{"formula": "Cd2Mg3O5", "sg": "I4/mmm", "xc": "DFT-PBEsol", "volume [Å³/atom]": 11}